Computed values

With r2SCAN, we obtain for orthorhombic Zn5Ti3 (space group Cmmm) a Bader volume averaged over Ti sites of 12.0 Å^3 and a Bader volume averaged over Zn sites of 17.0 Å^3.

Calculations on orthorhombic Ir5RhNb2 (space group Pbam) with r2SCAN yield a Bader volume averaged over Nb sites of 11.1 Å^3, a Bader volume averaged over Rh sites of 14.4 Å^3 and a Bader volume averaged over Ir sites of 16.3 Å^3.

With r²SCAN+U, we obtain for tetragonal Pu2BaK2O7 (space group I4/mmm) a Bader volume averaged over K sites of 20.8 Å^3, a Bader volume averaged over Ba sites of 22.9 Å^3, a Bader volume averaged over Pu sites of 14.6 Å^3 and a Bader volume averaged over O sites of 16.0 Å^3.

With r2SCAN, we obtain for orthorhombic Ru6MnTa5 (space group Immm) a Bader volume averaged over Ta sites of 13.3 Å^3, a Bader volume averaged over Mn sites of 11.1 Å^3 and a Bader volume averaged over Ru sites of 18.0 Å^3.

Calculations on tetragonal CrKCl2F (space group P4/mmm) with r²SCAN+U yield a Bader volume averaged over K sites of 20.4 Å^3, a Bader volume averaged over Cr sites of 10.9 Å^3, a Bader volume averaged over Cl sites of 29.3 Å^3 and a Bader volume averaged over F sites of 15.0 Å^3.

With r²SCAN+U+rVV10, we obtain for trigonal MnAgBaCl6 (space group P-31c) a Bader volume averaged over Ag sites of 18.4 Å^3, a Bader volume averaged over Ba sites of 27.8 Å^3, a Bader volume averaged over Mn sites of 10.3 Å^3 and a Bader volume averaged over Cl sites of 29.1 Å^3.

Calculations on Tl4Sc3PaTe8 (space group R-3m) with r²SCAN+rVV10 yield a Bader volume averaged over Tl sites of 31.3 Å^3, a Bader volume averaged over Sc sites of 12.4 Å^3, a Bader volume averaged over Pa sites of 23.4 Å^3 and a Bader volume averaged over Te sites of 40.9 Å^3.

With r2SCAN, we obtain for LaMnNiGe2 (space group I-4m2) a Bader volume averaged over La sites of 21.6 Å^3, a Bader volume averaged over Mn sites of 13.4 Å^3, a Bader volume averaged over Ni sites of 15.3 Å^3 and a Bader volume averaged over Ge sites of 20.9 Å^3.

With r2SCAN, we obtain for monoclinic Al4Gd3SmO12 (space group Pm) a Bader volume averaged over Sm sites of 14.1 Å^3, a Bader volume averaged over Gd sites of 13.5 Å^3, a Bader volume averaged over Al sites of 3.1 Å^3 and a Bader volume averaged over O sites of 11.7 Å^3.

Calculations on monoclinic C7H12N4O3S (space group P21) with r²SCAN+rVV10 yield a Bader volume averaged over C sites of 9.7 Å^3, a Bader volume averaged over H sites of 3.9 Å^3, a Bader volume averaged over O sites of 17.8 Å^3, a Bader volume averaged over N sites of 16.2 Å^3 and a Bader volume averaged over S sites of 5.6 Å^3.

Calculations on hexagonal Mo3KSe3 (space group P63/m) with r2SCAN yield a Bader volume averaged over K sites of 21.7 Å^3, a Bader volume averaged over Mo sites of 14.7 Å^3 and a Bader volume averaged over Se sites of 32.8 Å^3.

With r2SCAN, we obtain for monoclinic Al4Zn2La3 (space group C2/m) a Bader volume averaged over La sites of 24.6 Å^3, a Bader volume averaged over Zn sites of 24.7 Å^3 and a Bader volume averaged over Al sites of 24.0 Å^3.